First-principles data

Ge (110) covered by HfRu (110) by r²SCAN+rVV10 with HSE06 band edges (remark: this method failed a lab check: a barrier's change between two metals on one substrate) -> Schottky barrier to the conduction band 0.52 eV, Schottky barrier to the valence band 0.15 eV
rhombohedral GeTe (112̄0) covered by Mo₃Si (110) by r²SCAN+rVV10 with HSE06 band edges (remark: this method failed a lab check: a barrier's change between two metals on one substrate) -> Schottky barrier to the conduction band 0.75 eV
Pm-3m YbHg(111) on P-3m1 MgAl2C2(0001) by r²SCAN+rVV10 with HSE06 band edges (remark: this method failed a lab check: a barrier's change between two metals on one substrate) -> Schottky barrier to the conduction band 1.47 eV, Schottky barrier to the valence band 1.06 eV
ScIr₂/Ge (110) by r²SCAN with HSE06 band edges (remark: this method failed its lab check) -> Schottky barrier to the conduction band 0.66 eV, Schottky barrier to the valence band -0.01 eV